Calculations on titanium dichloride (TiCl2) [R3m] with r2SCAN+rVV10 yield a mean electron effective mass of 1.21 m_e.
Calculations on AgSnSi2Te4 [P2/m] with r²SCAN yield a volume of 26 Å³/atom.
With r2SCAN+D3(BJ)-ATM, we obtain for In4Ga4As3Sb5 [Cm] a formation energy of -0.3 eV/atom.
Calculations on post-perovskite CaRhO3 with vdW-DF-C09 (remark: doubtful: it includes the strain energy of another functional's geometry) yield a formation energy of -2.1 eV/atom.